First-principles data

Crystal & Symmetry & Functional & Remark & n-type pinning energy below the conduction band minimum [eV] \\
\hline
fergusonite LuNbO$_{4}$ & C2/c & r2SCAN with HSE06 band edges & only lower bounds & 0.37 \\